Simulation summary

compound  case  method  electron work function [eV]
NiPdCaP2  thin (100)-oriented layer, approximately 8 Å thick, with La on the outermost Ca sites  HSE06 hybrid DFT  3.58